Ir4Si5 [P21/m], Sn replacing Ir (Sn_{Ir}) (next to 3 Ir and 7 Si), 1 in every 16 substituted; PET-OMAD-S (machine-learned potential); energy of substitution: 3.48 eV
Mo4S2Se5Te [Pm], V substituting for Mo (next to 2 S, 3 Se and 1 Te), 1 in 16; rVV10; energy of substitution: -0.06 eV
Rh3CuAl4 [Pmmm], Ni substituting for Cu, 1 in 4; optPBE-vdW (remark: doubtful: it includes the strain energy of another functional's geometry); energy of substitution: -0.75 eV
Ba5Ca5Sr2 [C2/m], K replacing Sr (K_{Sr}), 1 in every 6 substituted; HSE06; energy of substitution: 0.41 eV
Ca2Pt3Sn [R-3m], Fe replacing Pt (Fe_{Pt}), 1 in every 12 substituted; HSE06 (remark: doubtful: it includes the strain energy of another functional's geometry); energy of substitution: 1.62 eV
TaPd [P4/nmm], Pb substituting for Ta, 1 in 16; MS-PBEl (remark: doubtful: it includes the strain energy of another functional's geometry); energy of substitution: 1.24 eV
AsSbSr4 [P4/mmm], Y replacing Sr (Y_{Sr}), 1 in every 16 substituted; r2SCAN; energy of substitution: 0.76 eV
vacancy-ordered double perovskite Rb2PtCl6 [Fm-3m], K substituting for Rb, 1 in 8; SevenNet-l3i5 (machine-learned potential); energy of substitution: 0.10 eV
IrTiV2 [F-43m], Nb replacing vanadium (Nb_{V}) (next to 4 Ti and 4 V), 1 in every 16 substituted; PBEsol; energy of substitution: 0.21 eV
Co2HfSi2 [I4/mmm], Cu replacing Co (Cu_{Co}), 1 in every 10 substituted; r2SCAN; energy of substitution: 1.06 eV
Ba2LaO6Ru [P-1], Si replacing Ru (Si_{Ru}), 1 in every 4 substituted; PBEsol (remark: not the ground state); energy of substitution: -4.08 eV
Ti2TlC [P63/mmc], N substituting for C, 1 in 8; r2SCAN; energy of substitution: -1.76 eV
GaAlP2 [C2], Pb substituting for Al (site 2 of 3), 1 in 9; WC (remark: doubtful: it includes the strain energy of another functional's geometry); energy of substitution: 2.55 eV
La2Ni3Ru [R-3m], Ca replacing La (Ca_{La}), 1 in every 8 substituted; PET-OMAD-S (machine-learned potential); energy of substitution: 0.98 eV
LaZnIn [P63mc], Pb substituting for In, 1 in 8; PBEsol; energy of substitution: -0.02 eV
Al8Fe5 [I-43m], Au replacing Al (Au_{Al}) (12-fold site), 1 in every 16 substituted; WC (remark: doubtful: it includes the strain energy of another functional's geometry); energy of substitution: 0.41 eV